First-principles data

When the germanium–beryllium complex (Ge_Si–Be_Si) in 4H-silicon carbide (4H polytype, charge -1, spin 1/2, on the hexagonal site of Si and the hexagonal site of Si, about C1 symmetry, nucleus: Si with 4 C at 1.85 to 1.90 Å, 1.85 Å from the atom with the most spin, mean of 2 alike) is calculated with DD-PBE0 on HSE06 geometries, the atomic spin population (Voronoi partitioning) is 0.005 electrons.
When the elementary step AlH₃* → AlH₂* + H* at the Al/Ru-terminated (110) surface of RuAl is calculated with RPBE//rev-vdW-DF2 (remark: the top lies below the separated reactants or products), the transition-state energy relative to the adsorbed reactant is 0.04 eV and the apparent activation barrier, referenced to the gas-phase reactant is -3.34 eV.